Calculated properties

urea phase IV (CH$_{4}$N$_{2}$O) / PBEsol+D3 / calculated smallest direct gap 5.080 eV
C$_{17}$H$_{10}$FN$_{3}$O$_{2}$ (P$\bar{1}$), at 4.5 gigapascals / rVV10 (remark: without LO-TO splitting) / highest zone-center phonon 3220 cm⁻¹
TaCo4Au (F-43m), no spin / PBEsol / density of states within about 0.2 eV of the Fermi level 1.861 states/eV per atom / energy relative to the ferromagnetic start 28.81 meV per Co atom
LaB2C (R-3m) / HSE06 / formation energy -0.47 eV per atom
Pd$_{6}$Ta$_{7}$ (R$\bar{3}$m) / MACE-MPA-0 (machine-learned potential) / volume 16.7 Å³ per atom
S$_{3}$SeTe$_{4}$Ti$_{4}$ (Cm) / rev-vdW-DF2 / density of states within about 0.4 eV of the Fermi level 0.449 states/eV per atom
Pd2Cu2Sn (C2/m) / r2SCAN / density of states within about 0.2 eV of the Fermi level 0.370 states/eV per atom
Pt$_{6}$SbZn (P4/mmm), under biaxial strain of +2.4% in the (001) plane, other dimensions fixed / r2SCAN / mean distance to the nearest neighbour 2.809 Å / shortest distance from Zn to its first shell of neighbours 2.788 Å / longest distance from Zn to its first shell of neighbours 2.873 Å